Computed values

r2SCAN+rVV10 gives BiPtS₃ (space group #143) a density of 7.34 g/cm³, an energy above competing phases of 63 meV/atom, a cohesive energy of 3.98 eV/atom and a states at Fermi level of 0.07 per eV per atom. DFT (r2SCAN) predicts that Zr₂V₃Bi (space group #194) has a density of 7.97 g/cm³, an energy above competing phases of 64 meV/atom, a cohesive energy of 4.76 eV/atom and a states at Fermi level of 0.63 per eV per atom. r2SCAN+rVV10 predicts that BaBe₂(BO₃)F₃ (space group #173) has a density of 3.91 g/cm³, an energy above competing phases of 2 meV/atom and a cohesive energy of 6.16 eV/atom. r2SCAN+rVV10 predicts that SnGeSiS₆ (space group #182) has a density of 3.38 g/cm³, an energy above competing phases of 118 meV/atom and a cohesive energy of 3.86 eV/atom. r2SCAN+rVV10 gives Sn₃NbTe₅ (space group #38) a density of 6.59 g/cm³, an energy above competing phases of 19 meV/atom, a cohesive energy of 3.65 eV/atom and a states at Fermi level of 0.27 per eV per atom. r2SCAN+rVV10 predicts that η-Mn₃N₂ has a density of 6.12 g/cm³, a cohesive energy of 4.64 eV/atom and a states at Fermi level of 0.289 per eV per atom. r2SCAN+rVV10 predicts that Zn₃Sb₂As₄ (space group #96) has a density of 5.35 g/cm³, an energy above competing phases of 14 meV/atom and a cohesive energy of 2.68 eV/atom. DFT (r2SCAN) predicts that LaRh₂Pt₅Al₄ (space group #139) has a density of 12.74 g/cm³, a cohesive energy of 5.88 eV/atom and a states at Fermi level of 0.17 per eV per atom. DFT (r2SCAN) gives Ni₂Pd₅Sb (space group #139) a density of 10.99 g/cm³, an energy above competing phases of 71 meV/atom, a cohesive energy of 4.21 eV/atom and a states at Fermi level of 0.80 per eV per atom. DFT (r2SCAN) predicts that La₂MgAl (space group #225) has a density of 4.67 g/cm³, an energy above competing phases of 24 meV/atom, a cohesive energy of 3.56 eV/atom and a states at Fermi level of 0.74 per eV per atom. DFT (r2SCAN) gives NiCrO4 (space group Cmcm) a density of 4.27 g/cm³, an energy above competing phases of -91 meV/atom and a cohesive energy of 4.90 eV/atom. DFT (r2SCAN) predicts that Ca₂CrNbN₄ (space group #10) has a density of 4.98 g/cm³ and a cohesive energy of 5.37 eV/atom. DFT (r2SCAN) gives La₂MgPtSe₅ (space group #14) a density of 6.36 g/cm³, an energy above competing phases of 54 meV/atom and a cohesive energy of 4.76 eV/atom. In the lab, NbP (tetragonal, I41md) shows a density of 6.54 g/cm³ (theoretical density). r2SCAN+rVV10 predicts that NbP (space group #194) has a density of 6.47 g/cm³, a cohesive energy of 6.23 eV/atom and a states at Fermi level of 0.347 per eV per atom. r2SCAN+U predicts that Zn₂Co₂FeO₅ (space group #5) has a density of 5.34 g/cm³. r2SCAN+U gives LaMnF₆ (space group #14) a density of 4.73 g/cm³ and an energy above competing phases of 25 meV/atom.